Within SevenNet-l3i5 (machine-learned potential), the (010) facet of orthorhombic PtSi (#62) (7.3 Å thick layer) is found to have a surface energy per unit area of 1.21 J/m^2. The (010) facet of orthorhombic Cd2SnO4 (#55) (14.9 Å thick layer) was studied in DFT (PBE) (remark: doubtful: it includes the strain energy of another functional's geometry), where its surface energy per unit area equals 1.05 J/m^2. Within DFT (LDA), the (11-20) surface of PdTeSe (P3m1) (9.8 Å film) (remark: doubtful: it includes the strain energy of another functional's geometry) is found to have a surface energy per unit area of 0.78 J/m^2. The (101) facet of tetragonal ordered Al0.5In0.5 (#123) (10.3 Å thick layer) was studied in PET-OMat-S (machine-learned potential), where its surface energy per unit area equals 0.26 J/m^2. The (100) facet of monoclinic Ag (#12) (8.8 Å thick layer) was studied in DFT (PBEsol) (remark: doubtful: it includes the strain energy of another functional's geometry), where its surface energy per unit area equals 1.16 J/m^2. Experimentally, Ag (phase not stated) has a mean surface energy of 1.12 J/m² (at melting point). Within DFT (PBE), the (11-20) facet of rhombohedral AlBAs2 (#160) (7.4 Å thick layer) is found to have a surface energy per unit area of 0.53 J/m^2. The (001) facet of rocksalt LuBi (12.5 Å thick layer) was studied in MACE-MPA-0 (machine-learned potential), where its surface energy per unit area equals 0.42 J/m^2. The (001) facet of ε-Ti2N (#136) (6.0 Å thick layer) was studied in PET-OMAD-S (machine-learned potential), where its surface energy per unit area equals 2.73 J/m^2.